amorphous In-Zn-O with In:Zn = 1:5, In atom (neighbours O at 2.11, 2.12, 2.12, 2.22 and 2.25 Å; nearest metal Zn at 3.07 Å; 3.85 Å from the defect) at an O vacancy holding one H (charge 0; as H on metal; the missing O was bonded to 1 In and 3 Zn; nearest metals Zn at 1.7 Å, Zn at 2.0 Å, Zn at 2.2 Å, In at 2.7 Å and Zn at 3.2 Å) by r²SCAN (remark: not checked against measurements; a learned potential made the glass; this method's Ga and In couplings were 30 to 70% too small in two measured radicals; the isotropic part lacks core polarization) => isotropic ¹¹⁵In hyperfine coupling 60.1 MHz, principal ¹¹⁵In hyperfine value (smallest in size) 56.5 MHz, principal ¹¹⁵In hyperfine value (middle in size) 56.7 MHz, principal ¹¹⁵In hyperfine value (largest in size) 67.1 MHz
a Ga vacancy with added H near the interface of Si3N4 on the polar faces of Al0.25Ga0.75N, 3.2 Å into the Al0.25Ga0.75N from interface 1, the metal face, (0001), of Al0.25Ga0.75N against Si3N4 by HSE06 (remark: one site in one model; a broken-symmetry spin state; this method missed its lab check) => isotropic N-14 hyperfine coupling of the atom with the most spin (charge state +1) -28.5 MHz
elementary step CC(O)CHC(O)O* + * → OC(O)CHCO* + C* on Pt(111) by rev-vdW-DF2 (remark: this method missed its lab check) => activation barrier from the adsorbed reactant 0.64 eV
h-BN (P63/mmc), B on N's site next to Be on B's site, at the measured lattice, charge 0, spin 1/2, about Cs symmetry, nucleus: B with 2 N at 1.41 to 1.47 Å and 1 B at 1.59 Å, 1.59 Å from the atom with the most spin, mean of 2 alike by PBEsol on HSE06 geometries => isotropic ¹¹B hyperfine coupling a -16.4 MHz, axial ¹¹B hyperfine coupling b (A∥ = a + 2b) 3.35 MHz, quadrupole coupling eQVzz/h of ¹¹B 3.80 MHz, net spin on the atom (in its Voronoi cell) 0.063 electrons
MgZn3Se4 (P-43m, no. 215), carbon at the zinc position, an ordered alloy by r2SCAN with HSE06 band edges (remark: the host's gap may be too narrow) => transition level above valence band (+2/+1) 0.82 eV, transition level below conduction band (+2/+1) 1.82 eV, transition level above valence band (+1/0) 1.38 eV, transition level below conduction band (+1/0) 1.26 eV, transition level above valence band (0/-1) 1.88 eV, transition level below conduction band (0/-1) 0.76 eV
Co solute at the fcc Ir Σ3 (111)[1-10] STGB (coherent twin), substituting for Ir, 1.3 solute atoms per nm² by LDA => magnetic moment of the Co solute 1.12 μB
amorphous Ga-Zn-O with Ga:Zn = 5:1, Ga atom (neighbours O at 1.84, 1.89 and 1.90 Å; H at 1.53 Å; nearest metal Zn at 2.83 Å; 1.53 Å from the defect) at an O vacancy holding one H (charge +1; as H on metal; the missing O was bonded to 3 Ga; nearest metals Ga at 1.7 Å, Ga at 2.7 Å, Ga at 2.8 Å, Ga at 3.1 Å and Ga at 3.4 Å) by LAK on r2SCAN geometries (remark: such values missed their lab check; a learned potential made the glass) => quadrupole coupling C_Q of ⁷¹Ga -29.4 MHz, field-gradient asymmetry η 0.47
4H-SiC:Cd (P63mc, [Cd] = 1.3×10²¹ cm⁻³, 2.78% of C sites), periodic array of neutral dopants, site beside 4 Si (hexagonal), at the undoped r2SCAN lattice, site symmetry 3m, no spin-orbit coupling by TASK on r2SCAN geometries (remark: not checked against measurements; another form is close in energy, and other methods may prefer it; one dopant per cell can't show mixed charge states) => number of free carriers per dopant in the host's bands 0.00
H-decorated V_O near the interface between amorphous Al2O3 and the (-201) face of β-Ga2O3, 5.0 Å into the amorphous Al2O3 from interface 1 by HSE06 (remark: one site in one model; a lower structure may be missing; the passivant doesn't stay bonded at the defect; not checked against measurements) => passivation reaction energy (negative if exothermic) exchanging atoms with H2 molecules (Fermi level at mid-gap of β-Ga2O3) -0.72 eV
Ru (P63/mmc), dissolved Os by optB86b-vdW on r2SCAN geometries (remark: the same calculation in r2SCAN missed its lab check on differences between solutes) => equilibrium activation energy of diffusion by vacancies, from its most stable site 5.51 eV
PtCl2(CO)2···SiHCl reactant complex on the gas-phase insertion pathway to Pt(SiHCl2)Cl(CO)2, singlet by PW6B95-D3(BJ)//ωB97X-D3(BJ) (remark: not checked against measurements) => enthalpy at 298 K relative to the separated reactants -59.5 kJ/mol
bare (110)-oriented molybdenum surface, surface Mo atom (bonded to H and 10 Mo, and to C of the adsorbate; level with the adsorbate-free surface's top heavy atom; one of 2 alike) beside intact adsorbed (2,4-dimethylpentadienyl)(ethylcyclopentadienyl)ruthenium, coverage 0.89 per nm² by r2SCAN+rVV10 (remark: partly dissociated, with a bond stretched by over 18%) => bond length Mo-H 2.12 Å, shortest bond length Mo-Mo 2.65 Å, longest bond length Mo-Mo 3.17 Å, bond length Mo-C (to the adsorbate) 2.45 Å
amorphous In-Zn oxide (In:Zn = 1:1), O atom (bonded to 3 In; 2.53 Å from the defect) at an O vacancy (charge +2; the missing O was bonded to 2 In and 2 Zn; nearest metals Zn at 2.1 Å, Zn at 2.2 Å, In at 2.3 Å, In at 2.8 Å and In at 3.3 Å) by r²SCAN (remark: not checked against measurements; a learned potential made the glass; without the cell's charged background, about 0.2 eV higher per unit of positive charge; with the core hole its sign may differ) => initial-state O 1s binding-energy shift (relative to its element's mean in the defect-free film) -0.01 eV, initial-state O 1s binding-energy shift (relative to the same atom without the defect) 0.45 eV
bare TiN(100), Br atom (bonded to Ti of the surface) of adsorbed atomic Br, coverage 0.86 per nm² by r2SCAN ΔSCF on r2SCAN+rVV10 geometries (remark: not checked against measurements) => core-level Br 3d5/2 binding-energy shift (relative to Br bonded to H in gaseous HBr, after adding the adsorbate-free surface's work function) -6.14 eV, initial-state part of the Br 3d5/2 shift (relative to Br bonded to H in gaseous HBr, after adding the adsorbate-free surface's work function) -2.94 eV, final-state (screening) part of the Br 3d5/2 shift (relative to Br bonded to H in gaseous HBr, after adding the adsorbate-free surface's work function) -3.20 eV
antipolar orthorhombic ZrO2 (Pbca) with 3.12% N substitution on the anion sublattice and 1.56% compensating vacancies on the O sublattice, clamped to the polar phase's (111) plane at +2% biaxial strain, in its own lowest orientation, Zr32O61N2 cell by GGA-PBEsol (remark: not checked against measurements) => energy relative to the polar Pca21 film -2.2 meV per formula unit
SiH3Cl* dissociation to SiH3* + Cl* on the (111) face of Si-terminated NiSi2 carrying 5.2 CH2CHCH2 per nm², 1.15 nm² cell by harmonic transition-state theory on r2SCAN+rVV10//rev-vdW-DF2 (remark: the same calculation in rev-vdW-DF2 missed its lab check on clean surfaces' barriers; the surface itself rearranges; the layer has a lower arrangement that the search missed; the layer rearranges into a higher form than its reference, and a lower one may exist; the search may have missed a lower arrangement of the layer; only an estimate, as no saddle converged) => log10 of the forward rate constant in s⁻¹ (200 °C) -13.0, log10 of the forward rate constant in s⁻¹ (300 °C) -8.8, log10 of the forward rate constant in s⁻¹ (400 °C) -5.9, log10 of the backward rate constant in s⁻¹ (300 °C, per site at unit coverages) -12.9
cubic gallium(III) phosphide, pair made of a missing gallium atom and hydrogen in an interstitial position, charge -1, spin 1/2, about Cs symmetry, nucleus: P with 4 Ga at 2.36 to 2.38 Å, 3.82 Å from the atom with the most spin, mean of 2 alike by r2SCAN on HSE06 geometries (remark: the isotropic part lacks core polarization) => isotropic ³¹P hyperfine coupling a 48.4 MHz, axial ³¹P hyperfine coupling b (A∥ = a + 2b) 17.8 MHz
amorphous In-Ga-O with In:Ga = 1:1, Ga atom (bonded to 4 O; 3.56 Å from the defect) at interstitial H (charge -1; as H on metal; nearest metals Ga at 1.5 Å, In at 2.3 Å, Ga at 3.2 Å, In at 3.3 Å and Ga at 3.3 Å) by HSE06 on r2SCAN geometries (remark: such values missed their lab check; a learned potential made the glass; usually not the lowest form at this charge) => quadrupole coupling C_Q of ⁷¹Ga 35.4 MHz
β-Ga2O3 (C2/m), Ca on Ga's site next to a vacancy of Ga, on the Ga site with 4 O neighbours at a mean 1.84 Å and the Ga site with 4 O neighbours at a mean 1.84 Å, net spin 3 μB at charge +3 and 4 μB at charge +2 by HISS (remark: it has rearranged away from the named sites; the same atoms are lower as another defect; the spin is unsure; one charge is never the lowest (negative U); this method missed its lab check) => transition level above valence band (+3/+2) 1.05 eV, transition level below conduction band (+3/+2) 4.34 eV
protolytic elimination of HCl from Al(CH3)2Cl + PH3 to form Al(CH3)2(PH2) in the gas phase by PBE0-D3(BJ)//ωB97X-D3(BJ) (remark: the same calculation in ωB97M-V missed its lab check on activation energies; the saddle lies below the separated products) => activation enthalpy at 298 K (from separated reactants, singlet path) 83.5 kJ/mol
one adsorbed Co atom on an Nb(100) substrate by transition-state theory on r2SCAN+rVV10 (remark: this method missed its lab check on barriers; the prefactor is assumed, and may be tenfold off) => rate per path of exchange with a surface atom (25 °C) 9.8e-12 s⁻¹, rate per path of exchange with a surface atom (100 °C) 5.2e-07 s⁻¹, rate per path of exchange with a surface atom (250 °C) 0.12 s⁻¹, rate per path of exchange with a surface atom (400 °C) 120 s⁻¹
InF3(01-12) facet, reaction In(SCH3)2* + F* + CH3SH(g) → In(SCH3)3* + HF(g) at a top In atom (originally bonded to 6 F), 1.17 nm² cell by ωB97M-V//r2SCAN+rVV10 (remark: not checked against measurements; a state may be metastable) => reaction energy of the ligand's uptake 0.44 eV
zinc-blende boron arsenide, pair made of a missing boron atom and hydrogen in an interstitial position, charge -2, nearly C3v symmetry by PBEsol at r2SCAN's lattice (remark: the structure may be metastable in r2SCAN; may depend on the cell's size and k-points) => bond length H-As (at the defect) 1.548 Å
CHCC adsorbed on Al-terminated NiAl(100) by rev-vdW-DF2 => net Bader charge on the adsorbate -2.34 e, work function change on adsorption (one adsorbate per 1.0 nm²) 0.08 eV, highest harmonic wavenumber of the adsorbate 3038 cm-1